Simulation summary

Q: What does r²SCAN give for an O atom (bonded to 1 In and 2 Ga; 2.84 Å from the defect) at an O vacancy with one H 2.7 Å away (charge -1; as H on metal; the missing O was bonded to 1 In and 2 Ga; the metals nearest to the vacant site are Ga at 0.8 Å, In at 2.3 Å, Ga at 2.8 Å, Ga at 3.2 Å and Ga at 3.5 Å) in a-InGaO (In:Ga = 1:2) (remark: not checked against measurements; a learned potential made the glass; metals trap two of the electrons, and in HSE06 such forms are almost never as stable as charge +1; without the cell's charged background, about 0.2 eV higher per unit of positive charge; with the core hole its sign may differ)?
A: The O 1s binding energy shift without final-state effects, relative to the O average in the defect-free film is 0.46 eV and the initial-state chemical shift of the O 1s XPS binding energy from the same atom's defect-free value is 0.13 eV.

Task: estimate the HISS result for a substitutional K impurity at the Ga site (K_Ga) in beta-gallium oxide (on the Ga site with 6 O neighbours at a mean 2.00 Å, net spin 1 μB at charge -1 and 0 μB at charge -2) (remark: one charge is never the lowest (negative U); the host also self-traps holes; from an extrapolated curve; such barriers missed their lab check, and real ones can be far lower).
Answer: classical hole trapping barrier from configuration-coordinate potential energy curves, defect charge -2 before capture 0.19 eV

Task: estimate the harmonic transition-state theory on RPBE//rev-vdW-DF2 result for the reaction chd* → cyclo[CH2CHCHCHCHCH]* + H* on Ru(0001) precovered with 1.9 (Cp) per nm² (1.59 nm² cell, chd: 1,3-cyclohexadiene) (remark: may be too fast, as any rise to the separated fragments isn't counted).
Answer: log₁₀ of the forward rate constant kf (s⁻¹) at 200 °C 11.9, log₁₀ of the forward rate constant kf (s⁻¹) at 300 °C 12.1 and log₁₀ of the forward rate constant kf (s⁻¹) at 400 °C 12.3

Q: What does G0W0@r2SCAN + r2SCAN+rVV10 relaxation energies give for a substitutional Ti impurity at the Mg site (Ti_Mg) in MgSe2Zn (P-4m2, tetragonal) (an ordered alloy) (remark: less sure for a partly filled d or f shell; the host's gap may be too narrow; not converged with the cell's size; not checked against measurements)?
A: The trap level Et − Ev (+1/+2) is 1.22 eV.